compound  space group  method  calculated smallest direct gap [eV]
In5AlAs6  P31m  HSE  0.762